First-principles data

- Ga2GeTe (I-42d): HSE06 hybrid DFT calculated energy gap 1.0 eV